A Te–Se defect pair (Te_{Si}–Se_{Si}) in diamond cubic Si (space group Fd-3m, no. 227) (charge +1, spin 1/2, about C3v symmetry, nucleus: Te with 3 Si at 2.57 Å, part of the defect, 4.08 Å from the atom with the most spin) was studied in PBEsol on HSE06 geometries (remark: probably depends on the cell's size; sensitive to the k-mesh; the isotropic part lacks core polarization; in a test radical the isotropic part was over 25% off the all-electron value), where its ¹²⁵Te isotropic hyperfine parameter a equals -449 MHz and its anisotropic ¹²⁵Te hyperfine constant b (A∥ = a + 2b) equals -2.99 MHz.